Computed values

| formula | theory | remark | distance to the nearest Ta atom (at the easiest hop's saddle) [Å] | height above the clean surface's outermost atom (at the easiest hop's saddle) [Å] | Bader charge (at the easiest hop's saddle) [e] | magnitude of its Hirshfeld spin moment (at the easiest hop's saddle) [μB] |
|---|---|---|---|---|---|---|
| titanium adatom on tantalum (110) | r²SCAN+rVV10 | functionals disagree on its spin | 2.61 | 2.07 | 0.54 | 1.71 |